Simulation summary

Compound  Space group  System  Method  Calculated direct gap Eg,dir [eV]
RbCdCl₃  No. 194  (101̄0) in-plane biaxial strain of -0.75%  ωB97X  9.698
La₆MoO₁₂  No. 148  (101̄0) in-plane biaxial strain of +0.75%  r2SCAN meta-GGA  2.803